According to r²SCAN+rVV10, the band of the O-H stretch of hydrogen-bonded OH bonded to Si (the 3rd highest in wavenumber of 3 such; one mode per cell) at the reacting site after the step O-H* + Si(nPr)(OMe)3 → O-Si(nPr)(OMe)2* + MeOH on SiO2(101) (α-cristobalite, 4.9 single silanols/nm²) (supercell cross-section 1.6 nm²) (remark: not checked against measurements; the product may have lower forms) has an absolute IR intensity A per cell (E-field perpendicular to the surface) of 250 km/mol.